First-principles data

## [Zn(C$_4$H$_4$O$_5$)(H$_2$O)$_5$](aq), octahedral, singlet, ligand bound by 1 carboxyl O, protonated at alcohol O; ligand, in any protonation state: L-malate
ωB97M-V/SMD//B3LYP-D4 with no outer waters results
intrinsic atomic orbital charge on Zn: 1.56 e
intrinsic atomic orbital charge on the L-malate ligand: -1.64 e
mean intrinsic atomic orbital charge per water ligand: 0.01 e
intrinsic atomic orbital charge on the most positive H: 0.432 e

## aqueous [Zn(C8H4O4)(H2O)5], octahedral, singlet, ligand bound by 1 carboxyl O; ligand, in any protonation state: phthalate
ωB97M-V/SMD//B3LYP-D4 with no outer waters results
intrinsic atomic orbital charge on Zn: 1.56 e
intrinsic atomic orbital charge on the phthalate ligand: -1.65 e
mean intrinsic atomic orbital charge per water ligand: 0.02 e
intrinsic atomic orbital charge on the most positive H: 0.435 e

## Zn(C$_2$H$_3$N$_4$)(H$_2$O)$_5$⁺ (aq), octahedral, singlet, ligand bound by 1 ring N; ligand, in any protonation state: 3-amino-1,2,4-triazole
ωB97M-V/SMD//B3LYP-D4 with no outer waters results
intrinsic atomic orbital charge on Zn: 1.55 e
intrinsic atomic orbital charge on the 3-amino-1,2,4-triazole ligand: -0.70 e
mean intrinsic atomic orbital charge per water ligand: 0.03 e
intrinsic atomic orbital charge on the most positive H: 0.434 e

## [Zn(OH)$_3$(H$_2$O)]⁻ dissolved in water, distorted tetrahedral, singlet
ωB97M-V/SMD//B3LYP-D4 with no outer waters results
intrinsic atomic orbital charge on Zn: 1.53 e
mean intrinsic atomic orbital charge per hydroxide ligand: -0.86 e
intrinsic atomic orbital charge on the water ligand: 0.04 e
intrinsic atomic orbital charge on the most positive H: 0.425 e

## aqueous [Zn(C3H6NO2)(H2O)4]⁺, octahedral, singlet, ligand bound by 1 amine N and 1 carboxyl O; ligand, in any protonation state: L-alaninate
ωB97M-V/SMD//B3LYP-D4 with no outer waters results
intrinsic atomic orbital charge on Zn: 1.55 e
intrinsic atomic orbital charge on the L-alaninate ligand: -0.80 e
mean intrinsic atomic orbital charge per water ligand: 0.06 e
intrinsic atomic orbital charge on the most positive H: 0.433 e

## [Zn(HO$_2$)$_2$(H$_2$O)$_3$](aq), trigonal bipyramidal, singlet, ligand bound by 2 O, protonated at O ×2; ligand, in any protonation state: peroxide
ωB97M-V/SMD//B3LYP-D4 with no outer waters results
intrinsic atomic orbital charge on Zn: 1.55 e
mean intrinsic atomic orbital charge per HO2 ligand: -0.80 e
mean intrinsic atomic orbital charge per water ligand: 0.02 e
intrinsic atomic orbital charge on the most positive H: 0.436 e

## Zn(C$_2$H$_4$NO$_2$)(H$_2$O)$_4$⁺ (aq), octahedral, singlet, ligand bound by 1 O on N and 1 carbonyl O, protonated at amide N; ligand, in any protonation state: acetohydroxamate
ωB97M-V/SMD//B3LYP-D4 with no outer waters results
intrinsic atomic orbital charge on Zn: 1.56 e
intrinsic atomic orbital charge on the acetohydroxamate ligand: -0.80 e
mean intrinsic atomic orbital charge per water ligand: 0.06 e
intrinsic atomic orbital charge on the most positive H: 0.434 e

## aqueous [Zn(HS)(H2O)4]⁺, distorted trigonal bipyramidal, singlet; ligand, in any protonation state: sulfide
ωB97M-V/SMD//B3LYP-D4 with no outer waters results
intrinsic atomic orbital charge on Zn: 1.49 e
intrinsic atomic orbital charge on the HS ligand: -0.74 e
mean intrinsic atomic orbital charge per water ligand: 0.06 e
intrinsic atomic orbital charge on the most positive H: 0.439 e